| Crystal | Symmetry | Functional | Incompressibility [GPa] |
|---|---|---|---|
| orthorhombic Mg2CdPb | Pmm2, orthorhombic | MACE-MPA-0 (machine-learned potential) | 36 |
| orthorhombic Ni3Au | Imm2, orthorhombic | EAM (force field) | 140 |
| rhombohedral HgZnSeTe | R3m, rhombohedral | GGA-PBE | 43 |
| tetragonal ordered RbI0.5Br0.5 | P4/mmm, tetragonal | PBE+D3 | 13 |